Task: estimate the DFT (r2SCAN) result for Ti_i in amorphous Si3N4 (q = +4, ensemble mean over amorphous models, lowest-energy site in each) (remark: this method missed its lab check; a learned potential made the glass; the guest binds to a flaw of the glass in some cells).
Answer: distance from Ti to its nearest atom 1.88 Å

Q: What does hybrid DFT (HSE06) give for the Be(B)-C(N) complex in cubic BN (ground-state structure at each charge state q) (remark: the pair may not be bound; not checked against measurements)?
A: The isotropic principal value of the elastic dipole (positive if it expands the crystal) (charge -2, Fermi level at the valence band top) is 13.5 eV.

Task: estimate the collision-limit rate theory on r2SCAN-D4//ωB97X-D3(BJ) result for the vapor-phase ligand metathesis of ZrH3Cl with AlH3 giving ZrH4 and AlH2Cl (remark: not checked against measurements; no saddle was found, and the real rate may be far lower; the pair may be trapped as a complex).
Answer: log10 of an upper bound on the rate constant in cm³ molecule⁻¹ s⁻¹ (100 °C, high-pressure limit) -18.4, log10 of an upper bound on the rate constant in cm³ molecule⁻¹ s⁻¹ (200 °C, high-pressure limit) -16.5, log10 of an upper bound on the rate constant in cm³ molecule⁻¹ s⁻¹ (300 °C, high-pressure limit) -15.2 and log10 of an upper bound on the rate constant in cm³ molecule⁻¹ s⁻¹ (400 °C, high-pressure limit) -14.3

Q: What does r2SCAN on HSE06 geometries give for the Hf(Ge)-V(Ge) complex in α-quartz GeO2 in P3_121 (charge -1, spin 1/2, about C1 symmetry, nucleus: O with 1 O at 1.31 Å and 1 Ge at 1.85 Å, 1.31 Å from the atom with the most spin) (remark: in a test radical the isotropic part was over 25% off the all-electron value)?
A: The isotropic ¹⁷O hyperfine coupling a is -42.5 MHz and the axial ¹⁷O hyperfine coupling b (A∥ = a + 2b) is -56.6 MHz.

Task: estimate the HSE06 ΔSCF on r2SCAN geometries result for the F(O)-Si(Y) complex in cubic Y2O3 (charge 0, on the Y site with 6 O at 2.25 to 2.33 Å, atom: Si with 3 O at 1.70 to 1.71 Å and 3 Y at 2.90 to 3.01 Å, part of the defect) (remark: such values missed their lab check; the frozen core may make Si's shifts 10 to 20% too large).
Answer: core-level Si 2p binding-energy shift (relative to Si on Y's site at charge +1) -1.67 eV

Task: estimate the harmonic transition-state theory on rev-vdW-DF2 result for *Rh(CH2CHCH2)(CO)2 + *O → *Rh(CH2CHCH2)(CO) + *CO2 on Rh(100) (remark: this method missed its lab check on barriers; the saddle is only one stage's, and another may be higher; DFT didn't follow the whole path).
Answer: log10 of the forward rate constant in s⁻¹ (200 °C, per site at unit coverages) 0.8, log10 of the forward rate constant in s⁻¹ (300 °C, per site at unit coverages) 2.8, log10 of the forward rate constant in s⁻¹ (400 °C, per site at unit coverages) 4.3 and log10 of the backward rate constant in s⁻¹ (300 °C, per site at unit coverages) 7.1

Q: What does HSE06 + one-dimensional multiphonon theory give for vanadium (V, which isn't a vacancy) on Al's site in wurtzite AlN in P63mc (net spin 1 μB at charge +1 and 2 μB at charge 0) (remark: other routes probably dominate; depends on where the coupling is taken; such values missed their lab check badly, and real capture can be far faster)?
A: The direct multiphonon capture cross-section at 300 K (hole capture at charge 0) is 7.8e-22 cm², the direct multiphonon capture cross-section at 150 K (hole capture at charge 0) is 7.7e-22 cm², the direct multiphonon capture cross-section at 450 K (hole capture at charge 0) is 1.3e-21 cm², the direct multiphonon capture coefficient at 300 K (hole capture at charge 0) is 7.2e-15 cm³/s and the activation energy of the capture cross-section near 300 K (hole capture at charge 0) is 0.02 eV.

Q: What does HSE06 on r2SCAN geometries give for an O atom (bonded to 3 Ga and 1 Zn at 1.88 to 2.18 Å) in amorphous Ga-Zn oxide (Ga:Zn = 2:1) (defect-free, quenched sample 5) (remark: such values missed their lab check; a learned potential made the glass)?
A: The quadrupole coupling C_Q of ¹⁷O is -2.81 MHz.